L12 VCo3, Hf(V) center, sublattice concentration 1/8 | PET-OMat-S (machine-learned potential) | ΔE_sub -0.2 eV